Calculated properties

Compound, Symmetry, System, Functional, Remark, Result
additional Cu atom in phosphosilicate glass (PSG) containing one P atom for every eight Si atoms, -, "defect charge +1, ensemble average over cells", r²SCAN, the glass is a bond-switching model, Bader net charge qB of Cu at the top of the migration barrier 0.77 e; transition-state total magnetic moment for migration 0 μB; minimum Cu–neighbour separation at the saddle point of the migration path 1.98 Å; glass strain energy at the top of the migration barrier 0.77 eV
bare Cu(111), -, "surface Cu atom (bonded to 9 Cu, and to S of the adsorbate; 0.1 Å above the adsorbate-free surface's top heavy atom) beside intact adsorbed PhSH, coverage 1.14 per nm²", r²SCAN on r²SCAN+rVV10 geometries, -, "Q_Bader of Cu (ground state) 0.07 e; final-state partial charge on Cu from Bader analysis, including the charge of the core hole 0.57 e"
an extra Cu atom in amorphous SiBCN with 8% H, -, "charge +1, mean over cells' lowest sites", r²SCAN, the glass is a bond-switching model; the guest binds to a flaw of the glass in some cells, atoms-in-molecules (AIM) charge on Cu 0.48 e; total magnetisation 0 μB
hexagonal zinc oxide (ZnO), #186, "Cu occupying an interstitial site at the (11-20)-plane prismatic SF, R = 1/2[1-101], q = +1", r²SCAN, -, "Bader charge of Cu at the lowest-energy site in the fault 0.58 e; nearest-neighbor distance of Cu at the most stable fault site 1.865 Å; Bader charge of Cu far from the fault 0.58 e; distance between Cu and its closest neighboring atom, far from the fault 1.798 Å"